First-principles data

We ran r²SCAN on the (101) surface of AcZnAsO in P4/nmm (7.6 Å film) and found that its surface energy is 0.81 J/m². We ran PBEsol on a (100) slab of LaCu2GaGe in P4/nmm (t_film = 6.3 Å) and found that its surface energy is 1.44 J/m².